We ran transition-state theory on HSE06-D3(BJ)//r2SCAN+rVV10 on (2,4-dimethylpentadienyl)(ethylcyclopentadienyl)ruthenium adsorbed on a full inhibitor layer of trimethoxy(propyl)silane (bound by Si(nPr)(OMe)3 + H* → SiC5H13O2* + CH4O; 2.8 per nm²), less one molecule per cell, on a-SiO2 with a surface OH coverage of 4.1 per nm² (surface cell area 1.45 nm²) (remark: not checked against measurements; one patch of a glass that a learned potential made; the slab has a lower form; with estimated vibrations) and found that its Arrhenius Ea for molecular desorption at 250 °C is 0.81 eV, its log10 of the molecular desorption rate constant in s⁻¹ at 150 °C is 9.2, its log10 of the molecular desorption rate constant in s⁻¹ at 250 °C is 11.1 and its log10 of the molecular desorption rate constant in s⁻¹ at 350 °C is 12.3.
When HfCl4 adsorbed on a full inhibitor layer of diethyl sulfide (bound by Et2S → C4H9S* + ½ H2; 2.7 per nm²) on Cu (111), bare (surface cell area 1.48 nm²) is calculated with transition-state theory on r2SCAN+rVV10 (remark: not checked against measurements; the inhibitors move aside, over an unknown barrier; with estimated vibrations), the Arrhenius Ea for molecular desorption at 250 °C is 1.06 eV, the log10 A (s⁻¹), molecular desorption, 250 °C is 16.8, the log10 of the molecular desorption rate constant in s⁻¹ at 150 °C is 4.2, the log10 of the molecular desorption rate constant in s⁻¹ at 250 °C is 6.7 and the log10 of the molecular desorption rate constant in s⁻¹ at 350 °C is 8.3.